First-principles data

When a (11-20)-oriented ScZrP₂ surface (R-3m) (7.4 Å thin film) is calculated with r²SCAN, the ⟨dNN⟩ is 2.569 Å, the film thickness (nucleus to nucleus) is 5.860 Å and the shortest interatomic contact is 2.489 Å.
We ran r²SCAN on a (100)-oriented V₇Pt surface (I4/mmm) (8.4 Å thin film) and found that its ⟨dNN⟩ is 2.496 Å, its film thickness (nucleus to nucleus) is 6.302 Å and its shortest interatomic contact is 2.438 Å.